DFT results

## CHA-type SiO2 at 385 K and 1.5 bar
PBE-D3(BJ) results
E − E_quartz: 14.2 kJ/mol per T